At the DFT-LDA level, In5GaP4Sb2 in Pmm2, No. 25 (remark: doubtful: it includes the strain energy of another functional's geometry) shows an E_f of -0.14 eV/atom. At the DFT-LDA level, intermetallic SrTiIrAl in F-43m, No. 216 (remark: without LO-TO splitting) shows a highest Γ-point phonon frequency of 281 cm⁻¹. According to HLE16, delafossite CuInO2 (remark: doubtful) has a harmonic average of the effective mass of holes over crystal directions of 3.586 mₑ. According to HSE12s, intermetallic Pd4Cd3Al in I4/mmm, No. 139 has a theoretical band gap of 0.00 eV. At the DFT-LDA level, CsGeN in P4/nmm shows a theoretical smallest valence-to-conduction band gap at the same k-point of 2.676 eV. According to GGA-PBEsol, In2NbSbO8 in P2 (remark: doubtful) has a harmonic average of the effective mass of holes over crystal directions of 1.857 mₑ. According to HISS, the uranium cobalt silicide UCo5Si3 in P4/mmm, No. 123 has a density of electronic states g(E) within roughly 0.2 eV on either side of the Fermi level of 0.336 states/eV per atom, a spin polarization near E_F of -26.64 % and a largest on-site spin moment of 1.963 μB. At the SevenNet-l3i5 (machine-learned potential) level, the scandium gallium nitride Sc3Ga2N5 in I-4m2, No. 119 (in the In3Ga2N5 lattice) shows a shear modulus (VRH average) of 56.09 GPa, an E_VRH of 146.8 GPa, an elastic tensor component C11 of 223.1 GPa, an elastic tensor component C12 of 54.78 GPa, an elastic tensor component C13 of 101.9 GPa and an elastic tensor component C33 of 190.8 GPa.